According to r2SCAN, the N<sub>O</sub>-H<sub>i</sub> associate in β-Ga<sub>2</sub>O<sub>3</sub> (C2/m) (O site (3 × Ga, 1.84–1.94 Å), q = 0) has a Bader charge on a single O atom at 3.1 Å from the defect centre of -1.30 e, a ⟨q<sub>Bader</sub>⟩ over 2 O atoms at 3.2 Å from the defect centre of -1.30 e and a Bader charge on a single O atom at 3.6 Å from the defect centre of -1.30 e. At the r2SCAN ΔSCF on r2SCAN+rVV10 geometries level, a Hf atom (in Cl2H2HfN; bonded to N and 2 Cl, and to 2 O of the surface) of the adsorbed product of the step O-HfCl3* + NH3 → O-HfCl2(NH2)* + HCl (earlier: HfCl4 binds at O-H and loses Cl as HCl) on (101) face of alpha-cristobalite SiO<sub>2</sub> carrying 4.9 hydroxyls per square nanometre as single silanols (adsorbate coverage of 0.61 per nm²) (remark: its lab check passed, but had no case like this; its calibration, in a metal, may not carry over; the product may have lower forms; less sure for a transition metal in a compound) shows a Hf 4f7/2 binding energy (referenced to the vacuum level of the adsorbate-free surface, calibrated to one measured line) of 22.98 eV.